When CoPd [Pmma, #51] is calculated with SevenNet-l3i5 (machine-learned potential), the volume is 13.5 A^3/atom.

We ran GFN1-xTB (tight binding) on SnSi7 [P-4m2] (on the lattice of GeSi7) (remark: without LO-TO splitting) and found that its highest phonon wavenumber at q = 0 (without LO–TO splitting) is 489 cm⁻¹.

We ran TM on CaCu2Ga [R-3m, #166] and found that its electronic DOS in a window of about ±0.2 eV centered on the Fermi energy is 0.424 states/eV per atom and its mean Fermi velocity ⟨vF⟩ is 7.157 10⁵ m/s.

When MgAl2GeN4 [I-42m] is calculated with DFT (PBEsol) (remark: without LO-TO splitting), the highest phonon wavenumber at q = 0 (without LO–TO splitting) is 725 cm⁻¹.

We ran mBJ on Cs4Ag2AsP [Amm2, #38] and found that its reciprocal of the direction-averaged inverse hole effective mass is 1.525 mₑ.

We ran HSE06 hybrid DFT on orthorhombic tantalum(V) nitride ([001]–[010] shear strain: +2.25%) and found that its calculated smallest valence-to-conduction band gap at the same k-point is 2.437 eV.

When In8As3Sb5 [C222, #21] ([100] axis strained by -2.4%, remaining dimensions unchanged) is calculated with r2SCAN meta-GGA (remark: doubtful), the ΔE vs. the undeformed cell is 4.492 meV atom⁻¹.

We ran r2SCAN meta-GGA on BaMg2Ag4 [I4/mmm, #139] and found that its formation energy is -0.21 eV atom⁻¹.

When YAu4Ga [Cmmm, #65] is calculated with HSE06 hybrid DFT (remark: doubtful: it includes the strain energy of another functional's geometry), the formation energy is -0.50 eV atom⁻¹.

When Ca2Cu3Ga [R-3m] is calculated with DFT (PBEsol), the volume is 17.3 A^3/atom.

When Y3Ir2AgIn3 [P-62m] (at 8 GPa) is calculated with r2SCAN meta-GGA, the electronic DOS in a window of about ±0.2 eV centered on the Fermi energy is 0.583 states/eV per atom.

When C5FeO5 [C2/c] (at 1 GPa) is calculated with HSE06+D3, the calculated smallest valence-to-conduction band gap at the same k-point is 4.867 eV.

When C10H8Br2Cl2Sb2Pt [P-1, #2] is calculated with GAM (remark: doubtful: it includes the strain energy of another functional's geometry), the formation energy is 0.01 eV atom⁻¹.

We ran PBEsol+DMFT on CsNiIrCl6 [P312, #149] and found that its long-time d-shell moment in the paramagnet (maximum over sites) is 1.873 μB and its maximum equal-time d-shell moment is 1.908 μB.

We ran vdW-DF2 on SnGe [F-43m, #216] and found that its volume is 33.9 A^3/atom.

When MgCu2Zn3O6 [P31m, #157] is calculated with MN15-L, the electronic DOS in a window of about ±0.4 eV centered on the Fermi energy is 0.374 states/eV per atom, the spin polarization P close to the Fermi level is -91.23 % and the highest spin magnetic moment among all atomic sites is 0.661 μB.